DFT results

r2SCAN+rVV10 gives TiCl4 adsorbed on Mo(110) (clean surface) (lateral cell area: 1.12 nm²) (remark: the adsorbed molecule has a nearly broken bond) a difference in cell dipole moment, after minus before adsorption (positive if its positive end points outward) of 0.15 e Å, an adsorption-induced work function change of -0.29 eV, a zero-point correction to the adsorption energy, ΔE_ZPE of -0.01 eV and an entropy of adsorption in the harmonic approximation at 250 °C and 1 bar of -165 J/(mol K).
ωB97M-V//PBE0-D3(BJ) gives the gas-phase reaction VCl3(OEt) → VCl3 + OEt (remark: not checked against measurements; unsure, as CCSD(T) disagrees) a bond strength as the dissociation enthalpy at T = 298 K of 297.1 kJ/mol, a reaction free energy at 298 K and 1 bar of 242 kJ/mol, a reaction free energy at 500 K and 1 bar of 203 kJ/mol and a reaction free energy at 700 K and 1 bar of 164 kJ/mol.
r2SCAN with semicore states predicts that an In atom (bonded to 6 O at 2.12 to 2.26 Å) in am-InGaZnO₄ (defect-free quenched configuration #3) (remark: such values missed their lab check, which had only other elements; a learned potential made the glass) has a ¹¹⁵In C_Q of -221 MHz.
transition-state theory on r2SCAN+rVV10 with PBEsol's prefactor predicts that a single Rh adatom at an A step (with a square microfacet) of Ru(0001) (remark: this method missed its lab check on barriers; the slab's magnetism may be an artefact) has a rate constant k(25 °C) per path for hops along the step's lower edge of 0.00048 s⁻¹, a rate constant k(100 °C) per path for hops along the step's lower edge of 0.79 s⁻¹, a rate constant k(250 °C) per path for hops along the step's lower edge of 3700 s⁻¹ and a rate constant k(400 °C) per path for hops along the step's lower edge of 400000 s⁻¹.
hybrid DFT (HSE06) predicts that S_ad on free-standing ML 2H-MoSe₂ (remark: such sites, shapes and spins missed their lab check) has a vertical distance of S above the outermost atomic plane, charge -1 of 2.08 angstrom and a net Bader charge of S in the -1 charge state of -0.46 e.
r2SCAN+rVV10 + SOC gives N_Se in free-standing monolayer 2H-WSe₂ (remark: such values missed their lab check) an acceptor level (0/−1) above E_v of 0.47 eV, an acceptor level (0/−1) below E_c of 0.94 eV and an ε(0/-1) − E_vac of -4.62 eV.
ωB97M-V//ωB97X-D3(BJ) predicts that the vapor-phase elimination of atomic Cl from OsOCl to give OsO (remark: not checked against measurements; a ground state's spin is unsure; spin-contaminated; lacks the spin-orbit correction) has a bond dissociation energy D_0 of 4.49 eV.
r2SCAN+rVV10 gives SiF4 adsorbed on bare anatase TiO2(101) (coverage 0.86 per nm², intact) (remark: at best metastable, as a reacted form is lower in r2SCAN+rVV10) a Bader charge on the adsorbate (net, positive for electron loss) of 0.03 e and a shift in the local vacuum level above the surface upon adsorption of 0.73 eV.
hybrid DFT (HSE06) predicts that an O atom (bonded to 1 Si at 1.63 Å, 1 Zn at 1.91 Å and 1 In at 2.18 Å; 0.9 Å into the amorphous InGaZnO4 from the interface) in a stack of a-SiO₂/a-InGaZnO₄ stack (model 2) (remark: one small model of the interface) has an oxygen partial atomic charge (IAO scheme, ground state) of -1.02 e.
PBEsol on r2SCAN geometries predicts that an additional lanthanum atom in the amorphous Ru₅₀Ta₅₀ matrix (relaxation started from the biggest holes in the network, averaged over sites) (remark: not checked against measurements; a learned potential made the glass; other atoms move most in some hops) has a dissolution energy at the saddle point of the lowest-barrier hop, relative to bulk La of 3.48 eV.
optB88-vdW//rev-vdW-DF2 predicts that the loss of one O atom from adsorbed O₃ to the Rh(111) surface, leaving O₂* and O*, at an oxygen precoverage of 9.9 atoms per nm² (simulation cell of 1.01 nm² in the surface plane) (remark: the same calculation in rev-vdW-DF2 missed its lab check on clean surfaces' barriers; the saddle has no imaginary mode on a rigid slab; the layer rearranges into a higher form than its reference, and a lower one may exist; the search may have missed a lower arrangement of the layer) has an apparent activation barrier, referenced to the gas-phase reactant of -1.12 eV.
PBE0-D3(BJ) on r2SCAN+rVV10 geometries gives the reaction Al-O + HF → Al-F + H-O of one molecule with one Al-O bond in HfAl₂O₅ in non-crystalline form (lowest among the bonds of this kind examined) (remark: the same calculation in r2SCAN+rVV10 missed its lab check on reaction energies; a learned potential made the glass; the search is unsure in glasses with a metal; includes a lasting rearrangement of the glass) an overall reaction energy from the free gas molecule and guest-free glass to the product (negative if downhill) of -1.50 eV.
DFT (r2SCAN) predicts that Y-doped wurtzite AlN with Y on 33.3% of cation sites (single-domain (0001) epitaxial film, -1% biaxial strain, alloy modeled by one Al₃₂Y₁₆N₄₈ SQS) (remark: not checked against measurements) has an elastic modulus C11 of 260 GPa, an elastic modulus C12 of 135 GPa, an elastic modulus C13 of 124 GPa, an elastic modulus C33 of 240 GPa and an elastic modulus C44 of 69 GPa.
r2SCAN + T-matrix and Boltzmann transport gives oxygen on the nitrogen site in β-silicon nitride (N position 2c on the triad axis, defect charge -1, n_defect = 1 × 10²⁰ cm⁻³, carrier–phonon scattering omitted) (remark: this method missed its lab check on dopants that give free carriers; the defect's scattering is probably a little low; this method makes the pure crystal's conductivity far too high) a 300 K lattice thermal conductivity k_⊥c of 85.8 W m-1 K-1 and a lattice thermal conductivity along the c axis at 300 K of 169 W m-1 K-1.
optB88-vdW//rev-vdW-DF2 predicts that the reaction 3 [AlH(CH3)2]2(g) + 1/2 [ScCl3]2(g) → Al3Sc(s) + 3 Al(CH3)2Cl(g) + 6 CH4(g) (remark: this method missed its lab check, putting depositions too far uphill) has a reaction energy from total electronic energies of -1.56 eV, a Gibbs free energy of reaction at 200 °C and 1 bar partial pressure of each gas of -4.31 eV, a Gibbs free energy of reaction at 300 °C and 1 bar partial pressure of each gas of -4.93 eV and a Gibbs free energy of reaction at 400 °C and 1 bar partial pressure of each gas of -5.53 eV.
r2SCAN+rVV10 gives ZrO₂ in the monoclinic P21/c phase with cation-site fractions of 3.12% Al and 3.12% Sc and a compensating O-site vacancy fraction of 1.56% (0 GPa, Zr₃₀AlScO₆₃ quasirandom supercell, single configuration) a mean static k value at fixed strain of 19.5, a minimum principal static dielectric constant (clamped, constant strain) of 16.4, an intermediate principal value of the clamped static dielectric tensor of 20.5 and a largest principal static dielectric constant at fixed strain of 21.5.
ωB97M(2) with measured sublimation enthalpies and rev-vdW-DF2's formation energy of the solid predicts that the reaction WCl5(g) + 3/2 Si3H8(g) → WSi2(s) + 5/2 SiCl2(g) + 6 H2(g) (remark: the same calculation in ωB97M-V missed its lab check) has an enthalpy change of the reaction at 298 K of -1.68 eV.
DFT (r2SCAN) predicts that silica (P3₁21, No. 152) (α-quartz structure, (0001)[-12-10] shear, all other stress components relaxed) (remark: this method missed its lab check; the functionals may not fail in the same way; the indices depend on the axes' setting, which may be turned 180° about c from the usual one; in r2SCAN an instability sets in before the peak; the crystal gives way abruptly) has a theoretical shear strength at the first true-stress peak of 7.48 GPa.
ωB97M-V//ωB97X-D3(BJ) gives I atom loss from gas-phase SiBr₂I₂⁻ to give SiBr₂I⁻ (remark: not checked against measurements) an energy change on dissociation at 0 K of 1.26 eV.
LC-ωPBE-D3(BJ)/SMD//B3LYP-D4 with no outer waters predicts that the aqueous-phase ligand substitution [Ni(H₂O)₆]²⁺ + C₅H₇O₂⁻ → [Ni(C₅H₇O₂)(H₂O)₄]⁺ + 2 H₂O (ligand, in any protonation state: acetylacetonate) (remark: the same calculation in ωB97M-V/SMD missed its lab check; the method's mean absolute error on like measurements is 8.8 log units) has a log₁₀ K_bind (25 °C) of 17.3.
LDA + Kubo-Greenwood on PBEsol geometries gives W randomly substituted for Ta in tantalum carbide (Fm-3m, No. 225) (Ta-site fraction 24%, overall site fraction 12.0/100, no phonons, direction-averaged) (remark: not checked against measurements; over 15% unsure, as the sampled cells differ) a residual (zero-temperature) resistivity of 35.6 micro-ohm cm and a concentration-normalised residual resistivity of the defects of 3.0 μΩ cm per % of sites.
CCSD(T)//ωB97X-D3(BJ) predicts that O⁻ production by DEA to gas-phase ReOCl with ReCl as the neutral fragment (remark: not checked against measurements; some of this molecule's thresholds have a large triples correction; a ground state's spin is unsure) has a thermodynamic threshold (T = 0 K) of 5.22 eV.
r2SCAN+rVV10 gives F2 adsorbed on hydroxylated hexagonal La2O3(0001), with 10.0 OH per nm² (coverage 0.83 per nm², reacted: split into 2 × F (on La), 1 F-F bond opened) (remark: not checked against measurements; one of several forms of this termination; the surface is metastable, as it has a lower form) an E_ads for reactive adsorption from the gas phase (negative if exothermic) of -5.97 eV.
DFT (PBEsol) gives polar orthorhombic (Pca21) HfO₂ with Al on 6.25% of the cation sites and Nb on 6.25% of the cation sites ((001) film, 0% biaxial strain, Hf₂₈Al₂Nb₂O₆₄ SQS cell, single domain, axis 1 = long axis, axis 3 ∥ P (fluorite reference)) (remark: not checked against measurements) a d33,f along the film normal of -3.80 pm/V.
transition-state theory with Eckart tunneling on ωB97M-V//ωB97X-D3(BJ) predicts that the gas-phase reaction Ru(C2H5)Cp(CO)2 + C6H5OH → Ru(OC6H5)(C2H5)(CO)2 + CpH (second reactant: a molecular model of a phenolic hydroxyl; surface modeled: an oxidised carbon mask, or a resist) (remark: not checked against measurements; part of the path wasn't followed, so the barrier may be higher) has a high-pressure-limit log₁₀(reaction efficiency per collision) at 100 °C of -23.9, a high-pressure-limit log₁₀(reaction efficiency per collision) at 200 °C of -20.3, a high-pressure-limit log₁₀(reaction efficiency per collision) at 300 °C of -17.9 and a high-pressure-limit log₁₀(reaction efficiency per collision) at 400 °C of -16.3.
r2SCAN+rVV10 predicts that the reaction Si-C + HF → Si-F + H-C of one molecule with one Si-C bond in amorphous SiOCN with 11 at.% H (Si₄₀O₄₀N₁₈C₁₀H₁₄ model) (at one 1.98 Å Si–C linkage selected for a low-energy final state, target Si bonded to 3 O and 1 C, leaving C to 2 H and 2 Si, with Si–C–X angles of 101°, 102° and 140°) (remark: the glass is a bond-switching model) has a zero-point energy correction to the pre-reaction complex energy (relative to the free gas and the empty glass) of 0.07 eV, a ZPE of the transition state minus that of the free gas and the empty glass of -0.02 eV and a ΔZPE of reaction (vs. free molecule + bare glass) of 0.13 eV.
harmonic transition-state theory on RPBE//rev-vdW-DF2 predicts that the reaction AlH3(N(CH3)3)* → AlH2(N(CH3)3)* + H* on Al-terminated θ-CuAl2(001) precovered with 1.1 dmap per nm² (1.83 nm² cell, dmap: 1-dimethylamino-2-propoxide) (remark: the surface itself rearranges; may be too fast, as any rise to the separated fragments isn't counted) has a log10 k_f(200 °C) in s⁻¹ of 7.8, a log10 k_f(300 °C) in s⁻¹ of 8.8, a log10 k_f(400 °C) in s⁻¹ of 9.5 and a log10 of the reactive sticking coefficient at 300 °C, neglecting site blocking by the layer of -2.2.
r2SCAN+rVV10 predicts that the reaction pyridine → C5H4N* + H* (by C-H scission) on Cu(111) (clean surface) (lateral cell area: 0.88 nm²) (remark: not checked against measurements) has a reaction energy from the separated reactants to the adsorbed products of -0.76 eV.
BEEF-vdW on rev-vdW-DF2 geometries gives an ordered monolayer of the sulfonic acid C4H10O3S (R-SO3H → RSO3* + H*, R = butyl, H* on a surface anion) on clean monoclinic WO₃(001) (remark: this kind of calculation missed its lab check; at one density or more, protons moved, so the layer isn't quite the equation's product) a packing density with the lower energy per molecule (1.84 vs. 3.69) of 1.84 molecules/nm².
ωB97M-V//ωB97X-D3(BJ) predicts that the reaction CdH₂⁺(g) → CdH⁺(g) + H(g) (remark: not checked against measurements) has an energy change on dissociation at 0 K of 0.40 eV.
ωB97X-D3(BJ) predicts that gaseous CrCp2 (name: bis(cyclopentadienyl)chromium) has a zero point energy (ZPE) of 4.603 eV.
RPBE ΔSCF on r2SCAN+rVV10 geometries predicts that a C atom (bonded to H and 2 C, and to Si of the surface) of intact adsorbed CoCp(CO)2 on bare Pnma-NiSi(010) (shortest cell edge along b) (0.89 nm⁻² coverage) (remark: not checked against measurements; the thin slab distorts; the surface is metastable, as it has a lower form; partly dissociated, with a bond stretched by over 18%; a bond of the surface opens) has a core-level C 1s binding-energy shift (relative to C bonded to H, 2 C and Co in gaseous CoCp(CO)2, after adding the adsorbate-free surface's work function) of -2.00 eV.